| compound | symmetry | system | method | remark | result |
|---|---|---|---|---|---|
| CuNiCo | P3m1, no. 156 | - | PBEsol | - | volume 10.7 Å3/atom |
| ZrHgS$_{3}$(11-20) surface | R-3c, no. 167 | 13.2 Å film | WC | doubtful: it includes the strain energy of another functional's geometry | surface energy 0.57 J/m^2 |